Sr3Pd2Ag2Ge4 [Immm], (100) surface, ending in Sr3Pd2Ag2Ge4 over Sr3Pd2Ag2Ge4
functional: r²SCAN
out-of-plane displacement of outer silver atoms (positive away from the slab centre): 0.11 Å
out-of-plane displacement of outer germanium atoms (positive away from the slab centre): 0.05 Å
out-of-plane displacement of outer palladium atoms (positive away from the slab centre): -0.28 Å

GaNbTaC [#186], (10-10) surface plane, outermost layer Ga (out of TaNbGa), subsurface TaNb (out of TaNbGa) and 2 C
functional: r²SCAN
out-of-plane displacement of outer gallium atoms (positive away from the slab centre): -0.16 Å

rock salt gallium monotelluride [#225], (110) surface plane, outermost layer GaTe, subsurface GaTe
functional: r²SCAN
out-of-plane displacement of outer tellurium atoms (positive away from the slab centre): 0.39 Å

TiWCu [P4/nmm], (101) surface, ending in WCu over Ti
functional: r²SCAN
out-of-plane displacement of outer copper atoms (positive away from the slab centre): -0.14 Å
out-of-plane displacement of outer tungsten atoms (positive away from the slab centre): -0.20 Å

molybdenum dinitride [#194], (0001) surface plane, outermost layer N, subsurface Mo
functional: r²SCAN
out-of-plane displacement of outer nitrogen atoms (positive away from the slab centre): -0.14 Å

Mg3PdGa3 [C2/m], (20-1) surface, ending in Mg over Mg and Mg
functional: r²SCAN
out-of-plane displacement of outer magnesium atoms (positive away from the slab centre): -0.33 Å

RhMgLa [#62], (001) surface plane, outermost layer La, subsurface Rh
functional: r²SCAN
out-of-plane displacement of outer lanthanum atoms (positive away from the slab centre): -0.10 Å

Y2Ba3O6 [#139], (001) surface plane, outermost layer O, subsurface Ba
functional: r²SCAN
out-of-plane displacement of outer oxygen atoms (positive away from the slab centre): 0.01 Å

cobalt dibromide [#164], (10-11) surface plane, outermost layer Br, subsurface Co
functional: r2SCAN+U+rVV10
out-of-plane displacement of outer bromine atoms (positive away from the slab centre): -0.01 Å

strontium bismuth tantalum oxide [#36], (100) surface plane, outermost layer O, subsurface Bi
functional: r2SCAN+rVV10
out-of-plane displacement of outer oxygen atoms (positive away from the slab centre): -0.20 Å

Rh2BaGe2 [#139], (103) surface plane, outermost layer Rh, subsurface Ge
functional: r²SCAN
out-of-plane displacement of outer rhodium atoms (positive away from the slab centre): -0.51 Å

CoIr4 [I4/m], (110) surface, ending in half a plane of Co over Ir
functional: r²SCAN
out-of-plane displacement of outer cobalt atoms (positive away from the slab centre): -0.23 Å